Simulation summary

- YbCuSb₂ (space group P4/nmm, #129): DFT (PBEsol) density of states within about 0.2 eV of the Fermi level 0.861 states/eV per atom